compound, space group, method, computed lowest direct band-gap energy E_dir [eV]
Li₂Na₂O₂S₂Ti, "C2/m, #12", HSE06, 1.255